Computed values

| compound | space group | method | bulk modulus B0 [GPa] |
|---|---|---|---|
| BaIrRhP2 | I-4m2 | PBEsol | 105 |